Computed values

At the LDA level, Sb at the Pb position (site 2 of 3) in Pb$_4$Se$_3$Te in Imm2, orthorhombic (1 in 16) (remark: doubtful: it includes the strain energy of another functional's geometry) shows a substitutional energy of 0.92 eV.
At the r2SCAN level, the (11-20) surface of AgMnSe2 in R3m (3.7 Å film) (remark: not the ground state) shows a density of states within about 0.2 eV of the Fermi energy of 0.398 states/eV per atom, a DOS spin polarization near E$_F$ of 100 % and a maximum local spin moment of 3.957 μB.
At the PBEsol level, the (10-10) surface of Mg5Zn in R32 (6.2 Å film) shows a density of states within about 0.2 eV of the Fermi energy of 0.446 states/eV per atom.
At the HSE06 level, a neutral Sc vacancy (8-fold site) in Mg5Sc3 in Cmmm (32-atom cell) shows a density of states within about 0.4 eV of the Fermi energy of 0.671 states/eV per atom.
According to r2SCAN, the (111) surface of Ti3Sb in Pm-3m (4.7 Å film) has an average nearest-neighbor distance ⟨d$_{NN}$⟩ of 2.761 Å, a height difference between the highest and lowest nuclei in the film of 2.967 Å and a shortest interatomic distance of 2.693 Å.
According to HSE06, Li at the Ga position in Al$_3$Ga$_2$Ba$_3$ in P6$_3$/mmc, hexagonal (1 in 8) has a density of states within about 0.4 eV of the Fermi energy of 0.369 states/eV per atom.
According to PBEsol, RhBaTeO$_6$ in P312, trigonal has a c$_{13}$ of 56.77 GPa, a c$_{33}$ of 113.6 GPa, a c$_{44}$ of 33.39 GPa, a maximum local spin moment of 0.514 μB, a Poisson's ratio (Voigt–Reuss–Hill average) of 0.338 and a v$_L$ (polycrystal) of 5.072 km s⁻¹.
According to HISS, a SnPd(10$\bar{1}$0) slab in P6$_3$/mmc, hexagonal (3.5 Å film) (remark: doubtful: it includes the strain energy of another functional's geometry) has an E$_{surf}$ of 0.97 J/m².
According to HSE06, PbSnS$_2$ in Pmmm, orthorhombic has a calculated highest occupied to lowest unoccupied eigenvalue gap of 0.144 eV.
According to PBEsol+D3(BJ), a neutral vacant H site (4-fold site) in Na$_2$CsH$_3$ in Immm, orthorhombic (30-atom cell, from the pure elements) (remark: doubtful: it includes the strain energy of another functional's geometry) has an E$_f$ of 1.00 eV.
At the PBEsol level, a NbBiBa$_2$O$_6$(010) slab in C2/m, monoclinic (12.0 Å film) shows an IP of 5.13 eV.
According to r²SCAN+D3(BJ)+SOC, a SnGe$_3$C$_2$(11$\bar{2}$0) slab in P3m1, trigonal (3.6 Å film) has an E$_{vac}$ − E$_{CBM}$ of 4.53 eV.
At the r2SCAN level, a neutral Rh-on-W antisite (site 2 of 2) in WIr2Rh in Amm2 (32-atom cell) shows a density of states within about 0.4 eV of the Fermi energy of 0.730 states/eV per atom.
At the r2SCAN level, Pt substituting for Bi (6-fold site) in pilsenite (Bi4Te3) in R-3m (1 in 16) shows a cell parameter a of 4.436 Å, a c of 42.99 Å, an average distance from the dopant site to its 6 nearest neighbors of 2.798 Å and a change in cell volume per atom of -2.975 %.
At the HSE06 level, a HgP$_2$(11$\bar{2}$0) slab in Cm, monoclinic (10.0 Å film) shows a calculated band gap of 0.00 eV.
According to PET-OMat-S (machine-learned potential), CoIr$_3$Ru$_3$ in R3m, rhombohedral has an atomic volume of 13.8 Å3/atom.